Calculated properties

Within hybrid DFT (HSE06), S substituting for Se (5-fold site) in SrYAgSe3 [Cmcm] (1 in 18) is found to have a substitution energy of -0.11 eV.

AlInSc2N4 [P4/mmm, #123] was studied in DFT (LDA) (remark: doubtful: it includes the strain energy of another functional's geometry), where its formation energy equals -1.49 eV per atom.

Within MACE-MPA-0+D3(BJ) (machine-learned potential), carbon at the phosphorus position (C_P) in Al6N5P [P31m, #157] (1 of 6 replaced) is found to have a substitution energy of 0.78 eV.

The (100) facet of CdPd2Ce2 [P4/mbm, #127] (3.8 Å slab) was studied in DFT (PBEsol), where its net magnetic moment equals 0.47 μB per atom.

A neutral vacancy on the platinum sublattice (V_Pt) in Zn3NiPt2La3 [P-62m, #189] (simulation box of 27 atoms) was studied in DFT (r2SCAN), where its mean outward shift of the defect site's first shell of neighbours equals 0.035 Å and its largest shift of a host atom equals 0.108 Å.

The (001) facet of Rh2Ta [Cmcm, #63] (9.7 Å slab) was studied in hybrid DFT (HSE06), where its work function equals 4.62 eV.

Within DFT (PBEsol), the (10-10) facet of CuSc3Mg3Ge2 [P-62m, #189] (6.0 Å slab) is found to have a surface energy of 1.40 J/m².

A neutral vacancy on the lanthanum sublattice (V_La) (next to 4 Cl and 2 In) in InLa4Cl5 [P-1, #2] (simulation box of 30 atoms) was studied in DFT (PBEsol), where its density of states within about 0.4 eV of the Fermi level equals 0.531 states/eV per atom.

Mg2SiGePAs3 [P1, #1] was studied in B1WC (remark: doubtful: it includes the strain energy of another functional's geometry), where its energy of mixing from Mg2Si2PAs3 and Mg2Ge2PAs3 in the C2 structure equals -0.508 meV/atom.

Within DFT (r2SCAN), the (001) facet of Ir2V [I41/amd, #141] (11.5 Å slab) is found to have a mean distance to the nearest neighbour of 2.646 Å, a distance between the film's outermost nuclei of 9.533 Å and a shortest distance between two atoms of 2.621 Å.

Within DFT (PBEsol), Au2CuMg3Ba3 [P-62m, #189] is found to have a density of states within about 0.4 eV of the Fermi level of 0.670 states/eV per atom and an energy of mixing from BaMgAu and BaMgCu in the P-62m structure of 3.739 meV/atom.

Within DFT (LDA), TaCuAg2Te4 [P-42m, #111] is found to have a formation energy of -0.18 eV per atom.

Within DFT (LDA), Cr2Pd2AgAu3 [Fmmm] is found to have a net magnetic moment of 1.04 μB per atom.

The (11-20) surface of SrCoAsO6 [P312] (7.3 Å film) was studied in hybrid DFT (HSE06), where its ionization potential equals 7.66 eV.

Within MACE-MPA-0 (machine-learned potential), the (100) facet of Ni4GeSi [Pmn21, #31] (7.5 Å slab) is found to have a surface energy of 1.81 J/m².

Within DFT (PBEsol), NiMnS4 [Imma, #74] (remark: not the ground state) is found to have a density of states within about 0.4 eV of the Fermi level of 0.445 states/eV per atom, a spin polarisation near the Fermi level of -14.33 %, a shear modulus (Hill average) of 19.12 GPa, a Young's modulus (Hill average) of 50.32 GPa, a largest spin moment on one atom of 2.507 μB and a Poisson's ratio (Hill average) of 0.316.